Calculations on VTa₄CrB₆ (P2/m) with PBEsol yield a softest optical mode frequency at q = 0 (negative if unstable) of 135.3 cm⁻¹.
With PET-MAD-S 1.6+D3(BJ) (machine-learned potential), we obtain for HgZnSSe (R3m) (+1.5% biaxial strain in the (0001) plane) a softest optical mode frequency at q = 0 (negative if unstable) of 31.19 cm⁻¹.
Calculations on RuTiZrPb₃O₉ (Amm2) with MACE-MPA-0 (machine-learned potential) yield a softest optical mode frequency at q = 0 (negative if unstable) of -83.04 cm⁻¹.
With MACE-MPA-0 (machine-learned potential), we obtain for ScIn2YN4 (Pmm2) a softest optical mode frequency at q = 0 (negative if unstable) of 85.19 cm⁻¹.
Calculations on W₃Mo₅Al (Imm2) with EAM (force field) yield a softest optical mode frequency at q = 0 (negative if unstable) of 105.7 cm⁻¹.
With PBEsol, we obtain for GaSrSiH (P3m1) a softest optical mode frequency at q = 0 (negative if unstable) of 130.6 cm⁻¹.
Calculations on Y2Ag2Cd3 (C2/m) with PET-OMat-S (machine-learned potential) yield a softest optical mode frequency at q = 0 (negative if unstable) of 59.25 cm⁻¹.
Calculations on Ni₇Ta (Fm3̄m) with SevenNet-0 (machine-learned potential) yield a softest optical mode frequency at q = 0 (negative if unstable) of 77.92 cm⁻¹.
With SevenNet-l3i5 (machine-learned potential), we obtain for Sr4PbO5 (I4/mmm) a softest optical mode frequency at q = 0 (negative if unstable) of -205.7 cm⁻¹.
Calculations on β-V₂Mn₂O₇ (C2/m) (-0.8% (001) biaxial strain) with PBEsol (remark: doubtful: it relaxed to a cell whose proportions differ from the given one's by over 8%) yield a softest optical mode frequency at q = 0 (negative if unstable) of 91.84 cm⁻¹.
With PET-MAD-S 1.6+D3(BJ) (machine-learned potential), we obtain for C₁₆H₁₀O₄S₁₀ (P1̄) (external pressure of 1 GPa) a softest optical mode frequency at q = 0 (negative if unstable) of 45.00 cm⁻¹.
With PET-OMat-S (machine-learned potential), we obtain for Al₂LaBaO₆ (P4/mmm) a softest optical mode frequency at q = 0 (negative if unstable) of 91.21 cm⁻¹.